Simulation summary

GGA-PBE run on Cu2InAlO4 in P-3m1, (10-10) surface, 10.8 Å film finished: average nearest-neighbor distance ⟨d_NN⟩ = 1.901 Å, height difference between the highest and lowest nuclei in the film = 10.58 Å, minimum interatomic distance = 1.831 Å
r²SCAN run on MgZnCd4O6 in P3m1, #156 (remark: doubtful: it includes the strain energy of another functional's geometry) finished: formation enthalpy = -1.5 eV per atom
PBE+D3(BJ) run on Al4Se3S in P3m1, #156, Zn_Al (site 2 of 4), sublattice concentration 1/16 (remark: doubtful: the moment doesn't fit the electron count, so bands are partly filled on this k-mesh) finished: cell spin magnetic moment = 0.556 Bohr magnetons, highest spin moment of any atom = 0.026 Bohr magnetons
HSE run on TiSi2O6 in C2, #5, P_O (site 3 of 3), sublattice concentration 1/24 (remark: doubtful) finished: calculated widest band gap in the vicinity of the Fermi level = 2.312 eV
GGA-PBEsol run on Li2Sr in Fd-3m, #227, La_Sr, sublattice concentration 1/16 finished: density of electronic states g(E) within roughly 0.4 eV on either side of the Fermi level = 0.833 states/eV per atom
GGA-PBE run on CoNiGeSi in P21, (100) surface, 4.6 Å film finished: average nearest-neighbor distance ⟨d_NN⟩ = 2.359 Å, height difference between the highest and lowest nuclei in the film = 3.138 Å, minimum interatomic distance = 2.300 Å
PBE+D3(BJ) run on SO6I2 in C2/c finished: cell volume per atom = 16 Å^3/atom
r²SCAN run on InGaAs2 in Cm finished: unit-cell edge length a = 21.67 Å, b-axis lattice constant = 4.165 Å, unit cell dimension c = 7.215 Å, crystal density = 5.425 g/cm^3, average nearest-neighbor distance ⟨d_NN⟩ = 2.512 Å, ∠(a, c) of the conventional cell = 109.4 °